First-principles data

Task: estimate the GGA-PBE result for Ti3WC4 in Pm-3m, No. 221.
Answer: density of electronic states g(E) within roughly 0.2 eV on either side of the Fermi level 0.333 states/eV per atom

Task: estimate the GGA-PBE result for HfNbSi4 in Amm2.
Answer: density of electronic states g(E) within roughly 0.2 eV on either side of the Fermi level 0.443 states/eV per atom

Q: What does GGA-PBEsol give for W2Ti2Si3Ge in Pmm2 (-2% biaxial strain in the (010) plane)?
A: The density of electronic states g(E) within roughly 0.2 eV on either side of the Fermi level is 0.367 states/eV per atom, the strain energy is 10.67 meV atom⁻¹ and the direction-averaged in-plane stress σip (positive for tension) is -6.232 GPa.

Task: estimate the GGA-PBEsol result for Ni2Cu2N in P4/mmm, No. 123 (-0.8% axial strain in the [110] direction) (remark: doubtful).
Answer: density of electronic states g(E) within roughly 0.2 eV on either side of the Fermi level 0.660 states/eV per atom and degree of spin polarisation around EF -32.17 %